First-principles data

Compound	Symmetry	System	Theory	Remark	Result
monoclinic zirconium dioxide	-	Rh at the Zr position, charge -2, spin 1/2, about C1 symmetry, nucleus: O with 3 Zr at 2.04 to 2.20 Å, 4.63 Å from the atom with the most spin	DD-PBE0 on HSE06 geometries	this charge is never the stable one; the sign means little, as η is near 1	quadrupole coupling eQVzz/h of ¹⁷O -0.89 MHz
a (111) superlattice of rock-salt SrO and BaO	-	3 and 1 cation planes in turn, stress-free, space group R-3m, pseudocubic axes a ≤ b ≤ c, single domain at 0 K and fixed strain	r2SCAN+rVV10 with PBEsol's Born charges and ε∞	not checked against measurements	permittivity between fields of ±1 MV/cm (normal to the layers) 21.1; polarization induced by 1 MV/cm (normal to the layers) 1.78 μC/cm²; energy density stored at 1 MV/cm (normal to the layers) 0.88 J/cm³
Zn2SnO4 (P4122) doped to 1.5×10²¹ cm⁻³ with Ti on the Sn sublattice (12.5% of sites)	-	periodic array of neutral dopants, at the undoped r2SCAN lattice, site symmetry 2	r2SCAN meta-GGA	not checked against measurements	mean nearest-neighbor distance of Ti 2.002 Å; shortest nearest-neighbor distance of Ti 1.876 Å; longest nearest-neighbor distance of Ti 2.132 Å; displacement of Ti from the lattice site 0.10 Å; mean nearest-neighbor distance of the replaced atom in the undoped host 2.076 Å
monoclinic gallium(III) oxide	-	Pd at the Ga position, 6-fold O-coordinated Ga site, mean distance 2.00 Å, total magnetic moment 0 μB for q = +1 and 1 μB for q = 0	HSE06 hybrid DFT	such energies were too low in their lab check	vertical emission energy if radiative (electron capture at charge +1) 0.55 eV; vertical photoionization energy (electron release from charge 0) 3.01 eV
amorphous In-Ga-Zn oxide (In:Ga:Zn = 4:2:3)	-	O atom (neighbours Ga at 1.89 Å (which has 4 O), Zn at 1.97 Å (4 O), In at 2.13 Å (5 O), In at 2.21 Å (5 O); 2.91 Å from the defect) at an O vacancy (charge +2; the missing O was bonded to 1 In, 1 Ga and 2 Zn; nearest metals Zn at 2.1 Å, In at 2.5 Å, Ga at 2.6 Å, Zn at 2.7 Å and Zn at 3.5 Å), 1 eV broadening, energy scale calibrated to ZnO's measured peak	LAK with a full core hole on r2SCAN geometries	such values missed their lab check; a learned potential made the glass; includes a lasting rearrangement of the glass	onset of the O K-edge absorption (where the cross-section reaches 0.25 Mb) 532.62 eV; centroid of the O K-edge absorption (over 528 to 548 eV) 538.43 eV; peak energy of the O K-edge absorption (the only peak) 535.2 eV
clean monoclinic HfO2(001) surface	-	Hf atom (bonded to 3 N and 5 C, and to 2 O of the surface) of intact adsorbed HfCp(NMe2)3, surface coverage 0.95 nm⁻²	HSE06 ΔSCF on r2SCAN+rVV10 geometries	its lab check passed, but had no case like this; the surface is metastable, as it has a lower form; partly dissociated, with a bond stretched by over 18%; a bond of the surface opens; less sure for a transition metal in a compound	core-level Hf 4f7/2 binding-energy shift (relative to the substrate's own line) -0.80 eV
homogeneous gas reaction in which HfF4 and SiCl4 swap ligands to yield HfClF3 and SiCl3F	-	-	transition-state theory with Eckart tunneling on PBE0-D3(BJ)//ωB97X-D3(BJ)	not checked against measurements; part of the path wasn't followed, so the barrier may be higher	log10 of the rate constant in cm³ molecule⁻¹ s⁻¹ (100 °C, high-pressure limit) -21.9; log10 of the rate constant in cm³ molecule⁻¹ s⁻¹ (200 °C, high-pressure limit) -20.3; log10 of the rate constant in cm³ molecule⁻¹ s⁻¹ (300 °C, high-pressure limit) -19.3; log10 of the rate constant in cm³ molecule⁻¹ s⁻¹ (400 °C, high-pressure limit) -18.6
non-crystalline LaAlO3	-	reaction Al-O + H2O → Al-OH + H-O of one molecule with one Al-O bond, Al–O bond length 1.78 Å (typical), attacked Al with 4 O neighbours, leaving O with 2 Al and 1 La neighbours at 114° and 122° to the bond, molecule absent	r2SCAN+rVV10	a learned potential made the glass	Bader charge of the attacked Al 2.48 e; Bader charge of the leaving O -1.63 e
IrSi (iridium monosilicide)	#62	He_i diffusion, He kick-out mechanism on the Si sublattice, rate-limiting saddle for three-dimensional diffusion, 2 Si and 4 Ir around He, host Si relaxed off-site	r2SCAN meta-GGA	-	vibrational energy ħω of He in the fixed host (lower of two modes across the path) 59 meV; vibrational energy ħω of He in the fixed host (higher of two modes across the path) 88 meV
reaction Ti(N(CH3)2)2Cl2* → Ti(N(CH3)2)Cl2* + N(CH3)2* on Si-terminated C54-TiSi2(111) precovered with 13.9 H per nm²	-	cell cross-section 1.36 nm^2	optB88-vdW//rev-vdW-DF2	the same calculation in rev-vdW-DF2 missed its lab check on clean surfaces' barriers; the surface itself rearranges; the layer rearranges into a higher form than its reference, and a lower one may exist; may include a further rebuilding of the surface; getting through the layer probably has a higher barrier; it binds differently on the clean surface	energy of the transition state less that on the clean surface, both relative to the gas 1.16 eV
clean 2×1-reconstructed Si(001) surface	-	band of the symmetric Si-H stretch of SiH2 bonded to two Ge (one mode per cell) at the reacting site after the step SiH2(g) → SiH2* (at the two atoms of one dimer (bare Ge and bare Ge)), supercell cross-section 2.4 nm²	r2SCAN+rVV10	not checked against measurements; the product may have lower forms	infrared intensity (per cell, field normal to the surface) 34 km/mol
amorphous In-Ga-O with In:Ga = 2:1	-	O atom (neighbours Ga at 1.83 Å (which has 5 O), In at 2.03 Å (5 O), In at 2.14 Å (5 O)), quenched sample no. 4, free of defects, convolved with a 1 eV broadening function, energies calibrated on the observed peak of ZnO	LAK with a full core hole on r2SCAN geometries	such values missed their lab check; a learned potential made the glass	onset of the O K-edge absorption (where the cross-section reaches 0.25 Mb) 532.00 eV; centroid of the O K-edge absorption (over 528 to 548 eV) 538.56 eV; peak energy of the O K-edge absorption (1st of 4 peaks) 534.4 eV; peak energy of the O K-edge absorption (2nd of 4 peaks) 537.1 eV; peak energy of the O K-edge absorption (3rd of 4 peaks) 540.5 eV; peak energy of the O K-edge absorption (4th of 4 peaks) 547.0 eV
gas-phase dissociation YPhCl2⁻ (rearranged) → YCl2 + Ph⁻	-	-	ωB97M-V//ωB97X-D3(BJ)	not checked against measurements	dissociation energy at 0 K 3.56 eV
substitutional chlorine impurity (Cl_O) in an amorphous oxide of In and Zn in the atomic ratio 2:1	-	site of an O atom bonded in the pristine cell to Zn at 1.87 Å, In at 2.04 Å, Zn at 2.05 Å	HSE06 hybrid DFT	a learned potential made the glass; not checked against measurements; one site in one model; one of its charges may have a lower form; includes a lasting rearrangement of the glass	transition level below conduction band (+1/-1) -0.97 eV
Ge(100)-(2×1), with one H on each dimer atom, after replacing 4.7 H per nm² by Cl	-	removal of one surface atom as GeCl2(g), 1.28 nm² cell	RPBE//r2SCAN+rVV10	not checked against measurements; an upper bound	removal energy (at the easiest site found, with any ligands taken from the surface) 1.93 eV
gaseous Mg(vinyl)2	-	name: divinylmagnesium	binary-encounter-Bethe (BEB) theory on G0W0 levels//ωB97X-D3(BJ)	not checked against measurements	electron-impact ionization rate coefficient (Maxwellian electrons, kT = 2 eV) 6.2e-16 m³/s; electron-impact ionization rate coefficient (Maxwellian electrons, kT = 3 eV) 4.4e-15 m³/s; electron-impact ionization rate coefficient (Maxwellian electrons, kT = 5 eV) 2.5e-14 m³/s; electron-impact ionization rate coefficient (Maxwellian electrons, kT = 10 eV) 1.1e-13 m³/s